Computed values

| Formula | Space group | Case | Method | Result |
|---|---|---|---|---|
| Al2SeSBr2 | Pm, #6 | - | HSE06+D3 | median energy of the optical transitions 8.469 eV |
| Hf3Zr3PtPd | R-3 | 2 + 2 superlattice | PET-OMat-S (machine-learned potential) | bulk modulus 117 GPa |
| Ca4Ba2SeTe5 | C2/m, #12 | - | HSE06 | volume 35.1 Å³ per atom |
| AuPtAg4 | P-3m1, #164 | 1/1 superlattice | PET-MAD-S 1.6 (machine-learned potential) | elastic constant C44 23.08 GPa; Poisson's ratio (Hill average) 0.363; longitudinal speed of sound in a polycrystal 3.477 km/s; transverse speed of sound in a polycrystal 1.611 km/s; elastic Debye temperature 210.3 K |